Crystal  Symmetry  System  Theory  Result  measured
brookite TiO2  -  [100], [001] shear strain component = +4.5%  DFT (r2SCAN)  calculated smallest direct gap 2.747 eV  unstrained TiO2 (brookite, Pbca): band gap = 3.2 eV (approximate)
Ca4Sn2Se5S  #5  -  DFT (PBEsol)  volume 25.4 Å³ per atom  -